{"compound": "GaN", "system": "Cr_Ga, q = +1, 2 unpaired spins", "method": "HSE", "remark": "from a small supercell, whose images affect the defect strongly", "Cr–N interatomic distance (4 closest N neighbours) [Å]": 1.87, "force constant k of the Cr–N stretch (4 nearest N atoms) [eV/Å²]": 10.3}